DFT results

compound; system; method; remark; result
perovskite SrTiO3; (110) film clamped to the lattice of SrMoO3, space group P1, pseudocubic axes a ≤ b; PBEsol on r2SCAN+rVV10 geometries; "not checked against measurements; its symmetry isn't settled"; "⟨Z*aa⟩ of Sr 2.53 e; ⟨Z*bb⟩ of Sr 2.54 e; mean cc component of the Born effective charge tensor of Sr 2.58 e; ⟨Z*aa⟩ of Ti 6.90 e; ⟨Z*bb⟩ of Ti 6.86 e; mean cc component of the Born effective charge tensor of Ti 6.45 e"
8-formula-unit SrTiO3 perovskite supercell with 1 Na substituted for Sr and 1 F for O; lowest-energy configuration found, zero stress, space group Cm, pseudocubic axes with a ≤ b ≤ c; PBEsol on r2SCAN+rVV10 geometries; not checked against measurements; "⟨Z*aa⟩ of Sr 2.52 e; ⟨Z*bb⟩ of Sr 2.52 e; mean cc component of the Born effective charge tensor of Sr 2.54 e; ⟨Z*aa⟩ of Na 1.16 e; ⟨Z*bb⟩ of Na 1.16 e; mean cc component of the Born effective charge tensor of Na 1.19 e"